Compound & Symmetry & Theory & Result \\
\hline
trigonal Pt$_3$SSe$_3$Te$_2$ & P3m1 & rVV10 & second-order elastic constant C$_{33}$ 36.59 GPa; second-order elastic constant C$_{44}$ 21.08 GPa; Poisson's ratio from the Hill-averaged bulk and shear moduli 0.278 \\
tetragonal MgPt$_4$AgSb & P4/mmm & DFT (PBEsol) & second-order elastic constant C$_{33}$ 217.9 GPa; second-order elastic constant C$_{44}$ 66.79 GPa; Poisson's ratio from the Hill-averaged bulk and shear moduli 0.345; longitudinal wave speed c$_L$ in a polycrystal 4.179 km/s; transverse wave speed c$_T$ in a polycrystalline solid 2.033 km/s; Debye temperature from elastic constants 264.8 K \\
tetragonal Ca$_4$SbAs & P4/mmm & DFT (PBEsol) & second-order elastic constant C$_{33}$ 84.61 GPa; second-order elastic constant C$_{44}$ 16.40 GPa; isotropically averaged Drude plasma energy 2.987 eV; in-plane Drude plasma frequency 2.965 eV; ω$_p$ ∥ c 3.032 eV; bulk resistivity × MFP, directional mean 26.03 10⁻¹⁶ Ω m² \\
MgGeN2 & P3m1 & DFT (r2SCAN) & second-order elastic constant C$_{33}$ 293.9 GPa; second-order elastic constant C$_{44}$ 61.37 GPa; Poisson's ratio from the Hill-averaged bulk and shear moduli 0.269; longitudinal wave speed c$_L$ in a polycrystal 7.606 km/s; transverse wave speed c$_T$ in a polycrystalline solid 4.273 km/s; Debye temperature from elastic constants 619.5 K \\
tetragonal WNb$_6$Pd & I4/mmm & DFT (PBEsol) & second-order elastic constant C$_{33}$ 300.4 GPa; second-order elastic constant C$_{44}$ 66.53 GPa; Poisson's ratio from the Hill-averaged bulk and shear moduli 0.353; longitudinal wave speed c$_L$ in a polycrystal 5.336 km/s; transverse wave speed c$_T$ in a polycrystalline solid 2.545 km/s; Debye temperature from elastic constants 331.8 K \\
rhombohedral Nb$_5$Ta$_2$ & R$\bar{3}$m & DFT (PBEsol) & second-order elastic constant C$_{33}$ 230.2 GPa; second-order elastic constant C$_{44}$ 53.61 GPa; Poisson's ratio from the Hill-averaged bulk and shear moduli 0.391; longitudinal wave speed c$_L$ in a polycrystal 4.720 km/s; transverse wave speed c$_T$ in a polycrystalline solid 1.996 km/s; Debye temperature from elastic constants 258.5 K \\
RbCdP & P63/mmc & DFT (PBEsol) & second-order elastic constant C$_{33}$ 37.31 GPa; second-order elastic constant C$_{44}$ 13.93 GPa; Poisson's ratio from the Hill-averaged bulk and shear moduli 0.235; longitudinal wave speed c$_L$ in a polycrystal 3.737 km/s; transverse wave speed c$_T$ in a polycrystalline solid 2.199 km/s; Debye temperature from elastic constants 235.3 K \\
rhombohedral SrTiN$_2$ & R$\bar{3}$m & DFT-LDA & second-order elastic constant C$_{33}$ 439.0 GPa; second-order elastic constant C$_{44}$ 133.9 GPa; Poisson's ratio from the Hill-averaged bulk and shear moduli 0.219; longitudinal wave speed c$_L$ in a polycrystal 8.028 km/s; transverse wave speed c$_T$ in a polycrystalline solid 4.815 km/s; Debye temperature from elastic constants 688.0 K \\
KCuC2 & P4/mmm & DFT-LDA & second-order elastic constant C$_{33}$ 402.3 GPa; second-order elastic constant C$_{44}$ 1.81 GPa; Poisson's ratio from the Hill-averaged bulk and shear moduli 0.298 \\
BaAl3Si & I4mm & DFT (PBEsol) & second-order elastic constant C$_{33}$ 96.47 GPa; second-order elastic constant C$_{44}$ 56.02 GPa; highest Γ-point phonon frequency of the simulation cell 339.0 cm⁻¹; Poisson's ratio from the Hill-averaged bulk and shear moduli 0.255; longitudinal wave speed c$_L$ in a polycrystal 5.323 km/s; transverse wave speed c$_T$ in a polycrystalline solid 3.051 km/s \\
hexagonal Mg$_2$CoSn & P6$_3$/mmc & hybrid DFT (HSE06) & second-order elastic constant C$_{33}$ 112.4 GPa; second-order elastic constant C$_{44}$ 50.48 GPa; Poisson's ratio from the Hill-averaged bulk and shear moduli 0.269; longitudinal wave speed c$_L$ in a polycrystal 5.179 km/s; transverse wave speed c$_T$ in a polycrystalline solid 2.912 km/s; Debye temperature from elastic constants 369.1 K \\
tetragonal BaMgRh$_2$N$_2$ & P4/mmm & hybrid DFT (HSE06) & second-order elastic constant C$_{33}$ 630.3 GPa; second-order elastic constant C$_{44}$ 8.40 GPa; Poisson's ratio from the Hill-averaged bulk and shear moduli 0.335 \\